formula, space group, theory, result
tetragonal CuIn2AsSe2, I-4m2, r2SCAN, volume per atom 25.9 A^3/atom
trigonal Ti3HfAl8, P3m1, MACE-MPA-0 (machine-learned potential), C44 71.48 GPa; VRH Poisson's ratio 0.264; longitudinal sound velocity v_l (polycrystalline) 7.335 km s⁻¹; shear sound speed (polycrystalline) 4.157 km s⁻¹; Debye temperature from elastic wave velocities 541.3 K
Bi3AlSe6, R3m, r²SCAN+D3(BJ), cell parameter a 4.002 Å; c-axis length 58.38 Å; density 6.939 g cm⁻³; average nearest-neighbour interatomic distance 2.788 Å
tetragonal BeCN2, I-4m2, MN15-L, electron band mass 0.62 mₑ